Calculated properties

LAK on r2SCAN geometries run on amorphous Ga-Zn-O with Ga:Zn = 1:1, Ga atom (bonded to 4 O; 3.29 Å from the defect) at interstitial H (charge -1; as a hydroxyl; nearest metals Zn at 2.5 Å, Zn at 2.6 Å, Zn at 3.0 Å, Ga at 3.0 Å and Zn at 3.2 Å) (remark: such values missed their lab check; a learned potential made the glass; metals trap two of the electrons) finished: ⁷¹Ga C_Q = 7.2 MHz
HSE06 on r2SCAN geometries run on amorphous 1:4:1 indium-gallium-zinc oxide, Ga atom (bonded to 5 O; 3.73 Å from the defect) at an O vacancy (charge +2; the missing O was bonded to 3 Ga; nearest metals Ga at 2.4 Å, Ga at 2.7 Å, Ga at 2.9 Å, Ga at 3.3 Å and Ga at 3.5 Å) (remark: such values missed their lab check; a learned potential made the glass) finished: ⁷¹Ga C_Q = -10.8 MHz
LAK on r2SCAN geometries run on amorphous-phase Ga2O3, Ga atom (bonded to 4 O; 3.35 Å from the defect) at an O vacancy holding one H (charge -1; as H on metal; the missing O was bonded to 3 Ga; nearest metals Ga at 1.5 Å, Ga at 1.8 Å, Ga at 2.2 Å, Ga at 3.3 Å and Ga at 3.4 Å) (remark: such values missed their lab check; a learned potential made the glass; metals trap two of the electrons) finished: ⁷¹Ga C_Q = -20.5 MHz
HSE06 on r2SCAN geometries run on amorphous In-Ga-O with In:Ga = 1:5, Ga atom (bonded to 4 O; 3.40 Å from the defect) at an O vacancy with two H 3.9 and 4.1 Å away (charge 0; as two H on metals; the missing O was bonded to 3 Ga; the metals nearest to the vacant site are Ga at 2.1 Å, Ga at 2.1 Å, Ga at 2.8 Å, Ga at 2.9 Å and Ga at 2.9 Å) (remark: such values missed their lab check; a learned potential made the glass; includes a lasting rearrangement of the glass) finished: ⁷¹Ga C_Q = -13.6 MHz
LAK on r2SCAN geometries run on amorphous 3:2:1 indium-gallium-zinc oxide, Ga atom (bonded to 4 O; 3.44 Å from the defect) at interstitial H (charge -1; as H on metal; nearest metals Zn at 1.8 Å, In at 1.8 Å, In at 2.7 Å, Zn at 3.3 Å and Zn at 3.3 Å) (remark: such values missed their lab check; a learned potential made the glass; usually not the lowest form at this charge) finished: ⁷¹Ga C_Q = 22.2 MHz
HSE06 on r2SCAN geometries run on amorphous In-Ga oxide (In:Ga = 2:1), Ga atom (bonded to 5 O at 1.88 to 2.11 Å), defect-free, quenched sample 6 (remark: such values missed their lab check; a learned potential made the glass) finished: ⁷¹Ga C_Q = -20.1 MHz
HSE06 on r2SCAN geometries run on amorphous In-Ga-Zn oxide (In:Ga:Zn = 1:3:6), Ga atom (bonded to 4 O; 3.77 Å from the defect) at an O vacancy (charge +2; the missing O was bonded to 1 Ga and 3 Zn; nearest metals Ga at 2.0 Å, Zn at 2.1 Å, Zn at 2.7 Å, Zn at 2.8 Å and Ga at 3.4 Å) (remark: such values missed their lab check; a learned potential made the glass; the sign means little, as η is near 1) finished: ⁷¹Ga C_Q = -13.4 MHz
LAK on r2SCAN geometries run on amorphous 2:3:1 indium-gallium-zinc oxide, Ga atom (bonded to 4 O; 3.58 Å from the defect) at interstitial H (charge -1; as a hydroxyl; nearest metals Ga at 2.4 Å, Ga at 2.8 Å, Zn at 2.8 Å, In at 2.9 Å and In at 3.1 Å) (remark: such values missed their lab check; a learned potential made the glass; it may ionize in a larger cell; metals trap two of the electrons, and in HSE06 such forms are almost never as stable as charge +1; includes a lasting rearrangement of the glass) finished: ⁷¹Ga C_Q = -12.9 MHz
r2SCAN run on amorphous In-Ga-O with In:Ga = 1:2, Ga atom (bonded to 5 O and 1 H; to 5 O without the defect; 1.95 Å from the defect) at interstitial H (charge -1; as H on metal; nearest metals Ga at 1.6 Å, Ga at 2.0 Å, Ga at 2.9 Å, Ga at 3.0 Å and In at 3.1 Å) (remark: such values missed their lab check; a learned potential made the glass; usually not the lowest form at this charge) finished: ⁷¹Ga C_Q = -17.9 MHz, quadrupolar asymmetry parameter ηQ = 0.20
HSE06 on r2SCAN geometries run on amorphous Ga-Zn-O with Ga:Zn = 2:1, Ga atom (bonded to 4 O; 3.78 Å from the defect) at interstitial H (charge -1; as a hydroxyl; nearest metals Ga at 2.3 Å, Zn at 2.4 Å, Ga at 2.5 Å, Ga at 2.5 Å and Zn at 2.7 Å) (remark: such values missed their lab check; a learned potential made the glass; metals trap two of the electrons; includes a lasting rearrangement of the glass) finished: ⁷¹Ga C_Q = 17.5 MHz
HSE06 on r2SCAN geometries run on amorphous In-Ga oxide (In:Ga = 1:1), Ga atom (with a share of the trapped electrons; neighbours O at 1.85, 1.89 and 1.96 Å; nearest metal In at 2.63 Å; 1.43 Å from the defect) at an O vacancy (charge 0; the missing O was bonded to 1 In and 2 Ga; nearest metals Ga at 1.4 Å, In at 1.9 Å, Ga at 2.2 Å, In at 3.6 Å and Ga at 3.7 Å) (remark: such values missed their lab check; a learned potential made the glass) finished: ⁷¹Ga C_Q = 24.5 MHz, quadrupolar asymmetry parameter ηQ = 0.60
LAK on r2SCAN geometries run on amorphous In-Ga-Zn oxide (In:Ga:Zn = 2:1:2), Ga atom (bonded to 4 O; 3.74 Å from the defect) at an O vacancy holding one H (charge +1; as H on metal; the missing O was bonded to 2 In and 1 Zn; nearest metals In at 2.1 Å, Zn at 2.5 Å, Zn at 2.6 Å, In at 2.7 Å and Zn at 3.2 Å) (remark: such values missed their lab check; a learned potential made the glass) finished: ⁷¹Ga C_Q = 10.2 MHz
HSE06 on r2SCAN geometries run on amorphous Ga-Zn-O with Ga:Zn = 1:2, Ga atom (bonded to 4 O at 1.80 to 1.88 Å) (the higher in coupling of 2 such), defect-free, melt-quenched sample 3 (remark: such values missed their lab check; a learned potential made the glass) finished: ⁷¹Ga C_Q = -10.2 MHz
HSE06 on r2SCAN geometries run on amorphous 3:1:1 indium-gallium-zinc oxide, Ga atom (bonded to 4 O; 3.70 Å from the defect) at interstitial H (charge -1; as H on metal; nearest metals Zn at 1.6 Å, In at 2.3 Å, In at 2.6 Å, Zn at 3.7 Å and Ga at 3.7 Å) (remark: such values missed their lab check; a learned potential made the glass; usually not the lowest form at this charge; includes a lasting rearrangement of the glass) finished: ⁷¹Ga C_Q = -8.9 MHz
HSE06 on r2SCAN geometries run on amorphous 2:1:3 indium-gallium-zinc oxide, Ga atom (with a share of the trapped electrons; neighbours O at 1.91, 1.92 and 1.99 Å; nearest metal Zn at 2.59 Å; 1.39 Å from the defect) at an O vacancy (charge 0; the missing O was bonded to 1 Ga and 2 Zn; nearest metals Ga at 1.4 Å, Zn at 1.5 Å, Zn at 2.1 Å, Zn at 3.1 Å and In at 3.5 Å) (remark: such values missed their lab check; a learned potential made the glass) finished: ⁷¹Ga C_Q = -24.2 MHz, quadrupolar asymmetry parameter ηQ = 0.69
HSE06 on r2SCAN geometries run on amorphous Ga-Zn-O with Ga:Zn = 5:1, Ga atom (bonded to 5 O at 1.85 to 1.99 Å) (the lower in coupling of 2 such), defect-free, melt-quenched sample 6 (remark: such values missed their lab check; a learned potential made the glass) finished: ⁷¹Ga C_Q = 8.0 MHz